First-principles data

Ru3Fe3S8 (space group R-3m)
functional: PBE
density of states within about 0.4 eV of the Fermi energy: 1.024 states/eV per atom
DOS spin polarization near E<sub>F</sub>: -21.16 %
highest spin moment of any atom: 1.996 μB

InB2P3 (space group P-6m2)
functional: LDA
density of states within about 0.4 eV of the Fermi energy: 0.296 states/eV per atom

WTiNb2O8 (space group #6)
functional: PBE
density of states within about 0.4 eV of the Fermi energy: 0.472 states/eV per atom

Al8C3Sn3 (space group C2/m), at 7.5 GPa
functional: PBEsol
density of states within about 0.4 eV of the Fermi energy: 0.256 states/eV per atom

HfTi4Se10 (space group P-3m1), -2.4% biaxial strain in the (0001) plane
functional: optB88-vdW
density of states within about 0.4 eV of the Fermi energy: 0.280 states/eV per atom
strain-induced change in total energy: 11.76 meV atom⁻¹
avg. in-plane stress (+ = tension): -3.418 GPa

Fe<sub>2</sub>CO (space group R-3m), antiferromagnetic order between adjacent (11-20) planes
functional: PBEsol
density of states within about 0.4 eV of the Fermi energy: 0.801 states/eV per atom
highest spin moment of any atom: 1.697 μB

Ni2AuSn (space group P4/mmm)
functional: LDA
density of states within about 0.4 eV of the Fermi energy: 0.632 states/eV per atom

Mg<sub>14</sub>SiBi (space group Amm2)
functional: r2SCAN
density of states within about 0.4 eV of the Fermi energy: 0.388 states/eV per atom

Hf2W2AlC3 (space group P-3m1)
functional: r2SCAN
density of states within about 0.4 eV of the Fermi energy: 0.307 states/eV per atom

CrNiO<sub>2</sub> (space group P3m1)
functional: PBEsol
density of states within about 0.4 eV of the Fermi energy: 0.699 states/eV per atom
DOS spin polarization near E<sub>F</sub>: -42.85 %
highest spin moment of any atom: 2.942 μB

Sb4SeS (space group P-3m1)
functional: PBE+D3
remark: doubtful
density of states within about 0.4 eV of the Fermi energy: 0.438 states/eV per atom

VNbO4 (space group Pc), +1.6% biaxial strain in the (001) plane
functional: PBEsol
density of states within about 0.4 eV of the Fermi energy: 0.394 states/eV per atom
DOS spin polarization near E<sub>F</sub>: 68.29 %
highest spin moment of any atom: 1.634 μB
strain-induced change in total energy: 5.648 meV atom⁻¹
avg. in-plane stress (+ = tension): 5.507 GPa

Lu<sub>2</sub>ScTl<sub>9</sub> (space group P-3m1)
functional: RPBE
density of states within about 0.4 eV of the Fermi energy: 0.553 states/eV per atom

Li8VO6 (space group R-3), +1% biaxial strain in the (0001) plane
functional: PBE
remark: doubtful
density of states within about 0.4 eV of the Fermi energy: 0.234 states/eV per atom
DOS spin polarization near E<sub>F</sub>: 99.29 %

TaMoS<sub>2</sub>Se<sub>2</sub> (space group P3m1)
functional: r2SCAN
density of states within about 0.4 eV of the Fermi energy: 0.328 states/eV per atom

Mo<sub>6</sub>PbS<sub>8</sub> (space group R-3), biaxial ε<sub>∥</sub> = -1.5%, (0001) plane
functional: LDA
remark: doubtful
density of states within about 0.4 eV of the Fermi energy: 0.453 states/eV per atom

TiVC2 (space group R-3m)
functional: PBEsol
density of states within about 0.4 eV of the Fermi energy: 0.417 states/eV per atom

TaWMo<sub>2</sub>S<sub>8</sub> (space group Imm2), biaxial ε<sub>∥</sub> = +1.2%, (010) plane
functional: GFN1-xTB (tight binding)
density of states within about 0.4 eV of the Fermi energy: 0.292 states/eV per atom

NbPCl (space group P-6m2), lattice fixed to that of NbPBr
functional: PBEsol
density of states within about 0.4 eV of the Fermi energy: 0.739 states/eV per atom

W<sub>3</sub>TaSe<sub>6</sub>Te<sub>2</sub> (space group Pmm2)
functional: r2SCAN+rVV10
remark: doubtful
density of states within about 0.4 eV of the Fermi energy: 0.242 states/eV per atom

IrCo (space group R-3m)
functional: PBE
density of states within about 0.4 eV of the Fermi energy: 1.236 states/eV per atom
highest spin moment of any atom: 1.408 μB

ordered ZrMoSe<sub>1.5</sub>Te<sub>2.5</sub> (space group P3m1)
functional: rev-vdW-DF2
density of states within about 0.4 eV of the Fermi energy: 0.455 states/eV per atom

Fe<sub>3</sub>CoNi<sub>8</sub> (space group P2/m), [001] axis strained uniaxially by +2.25%
functional: PBE
density of states within about 0.4 eV of the Fermi energy: 0.829 states/eV per atom
DOS spin polarization near E<sub>F</sub>: -56.37 %
highest spin moment of any atom: 2.902 μB
strain-induced change in total energy: 3.527 meV atom⁻¹
uniaxial stress σ (positive in tension): 4.481 GPa

Ag<sub>7</sub>Cu<sub>5</sub>Sn<sub>3</sub>Sb (space group Pmm2), applied [001]–[010] shear of +3.38%
functional: LDA
density of states within about 0.4 eV of the Fermi energy: 0.264 states/eV per atom

Fe (space group I4/mmm), +2% biaxial strain in the (001) plane
functional: SCAN
density of states within about 0.4 eV of the Fermi energy: 1.170 states/eV per atom
highest spin moment of any atom: 2.446 μB
measured: unstrained Fe (fcc, Fm-3m): ordered moment = 0.7 μB (for Fe, metastable fcc phase)

Mo3ReS4Se4 (space group Pm, #6), -1.2% (001) biaxial strain
functional: PBE
density of states within about 0.4 eV of the Fermi energy: 0.231 states/eV per atom

Y<sub>2</sub>CoGa<sub>8</sub> (space group P4/mmm)
functional: LDA
density of states within about 0.4 eV of the Fermi energy: 0.363 states/eV per atom

CaPdCoSb2 (space group I-4m2), on the lattice of CaPdCoAs2
functional: optB88-vdW
density of states within about 0.4 eV of the Fermi energy: 0.668 states/eV per atom
highest spin moment of any atom: 0.631 μB

ordered Hf<sub>0.5</sub>Zr<sub>0.5</sub>N (space group P3m1)
functional: WC
density of states within about 0.4 eV of the Fermi energy: 0.262 states/eV per atom

Nb<sub>3</sub>Mo<sub>3</sub>Co<sub>7</sub> (space group R3m), [0001] axis strained uniaxially by +2%
functional: PBEsol
density of states within about 0.4 eV of the Fermi energy: 1.192 states/eV per atom

ZnCuO<sub>2</sub> (space group P4mm)
functional: LDA
remark: doubtful
density of states within about 0.4 eV of the Fermi energy: 0.320 states/eV per atom

Hf<sub>3</sub>Ta<sub>2</sub>Se<sub>8</sub>Te<sub>2</sub> (space group P3m1), pressure: 1 GPa
functional: PBE
density of states within about 0.4 eV of the Fermi energy: 0.370 states/eV per atom